With GGA-PBEsol, we obtain for rock-salt CsCl (Fm-3m) (+2% uniaxial strain along [110], other dimensions held) an energy relative to the unstrained cell of 1.094 meV/atom and a uniaxial stress, positive in tension of 0.435 GPa.
With EAM (force field), we obtain for Mo3Ag (P2/m) (+3% uniaxial strain along [100]) an energy relative to the unstrained cell of 10.04 meV/atom and a uniaxial stress, positive in tension of 6.508 GPa.
With rigid-ion Morse (force field), we obtain for alumina (R3m) (-2% biaxial strain in the (0001) plane) an energy relative to the unstrained cell of 12.78 meV/atom and a mean in-plane stress, positive in tension of -12.11 GPa.
Calculations on ordered TaAs<sub>1.5</sub>P<sub>0.5</sub> (Cm) (+2% uniaxial strain along [001], other dimensions held) with PET-OMat-S (machine-learned potential) yield an energy relative to the unstrained cell of 5.369 meV/atom and a uniaxial stress, positive in tension of 4.634 GPa.
With r²SCAN, we obtain for potassium monofluorophosphate (Pnma) (+1.2% uniaxial strain along [100]) an energy relative to the unstrained cell of 0.211 meV/atom and a uniaxial stress, positive in tension of 0.579 GPa.
Calculations on hexagonal yttrium orthoaluminate (P6<sub>3</sub>/mmc) (+4.5% biaxial strain in the (11-20) plane, other dimensions held) with GGA-PBE yield an energy relative to the unstrained cell of 53.21 meV/atom and a mean in-plane stress, positive in tension of 14.52 GPa.
Calculations on Li<sub>4</sub>Cu<sub>2</sub>GeSb (P-4m2) (+2.4% biaxial strain in the (100) plane) with MACE-MPA-0 (machine-learned potential) yield an energy relative to the unstrained cell of 6.839 meV/atom and a mean in-plane stress, positive in tension of 2.949 GPa.
Calculations on TaVCN (P31m) (-0.75% uniaxial strain along [11-20]) with PET-OMat-S (machine-learned potential) yield an energy relative to the unstrained cell of 0.914 meV/atom and a uniaxial stress, positive in tension of -3.944 GPa.
Calculations on AgBiCr<sub>2</sub>O<sub>8</sub> (I-4) (+3.6% shear strain between [100] and [001]) with GGA-PBEsol yield an energy relative to the unstrained cell of 1.408 meV/atom and a shear stress of 1.023 GPa.
With PET-OMAD-S (machine-learned potential), we obtain for CaMoS2Cl (I-4m2) (+3% uniaxial strain along [100]) an energy relative to the unstrained cell of 3.969 meV/atom and a uniaxial stress, positive in tension of 1.831 GPa.
With MACE-MPA-0 (machine-learned potential), we obtain for Pt<sub>3</sub>Pd<sub>5</sub> (Cmm2) (+2% biaxial strain in the (001) plane, other dimensions held) an energy relative to the unstrained cell of 15.31 meV/atom and a mean in-plane stress, positive in tension of 7.489 GPa.
Calculations on Cs6OCl4 (R-3c) (-2% biaxial strain in the (0001) plane) with PET-OMat-S+D3(BJ) (machine-learned potential) yield an energy relative to the unstrained cell of 2.478 meV/atom and a mean in-plane stress, positive in tension of -0.537 GPa.
Calculations on GeSi<sub>5</sub> (P3m1) (-2% biaxial strain in the (0001) plane) with PET-OMAD-S (machine-learned potential) yield an energy relative to the unstrained cell of 10.27 meV/atom and a mean in-plane stress, positive in tension of -4.231 GPa.
Calculations on ordered Sb<sub>2</sub>Se<sub>0.75</sub>Te<sub>0.25</sub> (P3m1) (-3.6% biaxial strain in the (0001) plane, other dimensions held) with GGA-PBE yield an energy relative to the unstrained cell of 25.15 meV/atom and a mean in-plane stress, positive in tension of -4.101 GPa.
Calculations on WCrO<sub>4</sub> (Immm) (+4.5% shear strain between [001] and [010]) with PET-OMat-S (machine-learned potential) (remark: doubtful: it relaxed to a cell whose proportions differ from the given one's by over 8%) yield an energy relative to the unstrained cell of 6.954 meV/atom and a shear stress of 4.357 GPa.
Calculations on R-niobium pentoxide (-2% biaxial strain in the (001) plane) with DFT-LDA yield an energy relative to the unstrained cell of 14.21 meV/atom and a mean in-plane stress, positive in tension of -8.264 GPa.
Calculations on ordered CuIn<sub>0.5</sub>Al<sub>0.5</sub>O<sub>2</sub> (P-3m1) (+1.2% uniaxial strain along [1-100]) with r²SCAN yield an energy relative to the unstrained cell of 0.831 meV/atom and a uniaxial stress, positive in tension of 1.865 GPa.
With PW91, we obtain for ordered K<sub>0.5</sub>Na<sub>0.5</sub>ZnF<sub>3</sub> (Fm-3m) (-3% uniaxial strain along [001]) an energy relative to the unstrained cell of 4.422 meV/atom and a uniaxial stress, positive in tension of -3.997 GPa.
Calculations on TiWO<sub>5</sub> (Pmn2<sub>1</sub>) (+1% biaxial strain in the (010) plane, other dimensions held) with GGA-PBEsol yield an energy relative to the unstrained cell of 3.142 meV/atom and a mean in-plane stress, positive in tension of 4.200 GPa.
Calculations on InGa<sub>2</sub>As<sub>2</sub>Sb (I-4m2) (+3.6% shear strain between [110] and [001]) with r²SCAN yield an energy relative to the unstrained cell of 4.864 meV/atom and a shear stress of 1.618 GPa.
Calculations on BaSrNiWO6 (F-43m) (+1.6% uniaxial strain along [001], other dimensions held) with PET-OMat-S (machine-learned potential) yield an energy relative to the unstrained cell of 2.131 meV/atom and a uniaxial stress, positive in tension of 3.084 GPa.
With GGA-PBEsol, we obtain for ordered Mg<sub>0.5</sub>Cd<sub>0.5</sub>S (R3m) (+3% biaxial strain in the (10-10) plane) an energy relative to the unstrained cell of 10.10 meV/atom and a mean in-plane stress, positive in tension of 2.363 GPa.
With MACE-MPA-0 (machine-learned potential), we obtain for Ba2RuNbO6 (P4/mmm) (+2.4% biaxial strain in the (110) plane, other dimensions held) an energy relative to the unstrained cell of 16.23 meV/atom and a mean in-plane stress, positive in tension of 7.294 GPa.
With PET-MAD-S 1.6 (machine-learned potential), we obtain for CdHgZnS<sub>3</sub> (Imm2) (+2.25% shear strain between [001] and [100]) an energy relative to the unstrained cell of 1.107 meV/atom and a shear stress of 0.662 GPa.